First-principles data

formula & space group & theory & energy of formation [eV per atom] \\
\hline
Rb2ScSbS4 & P2/m & DFT-PBEsol & -1.24 \\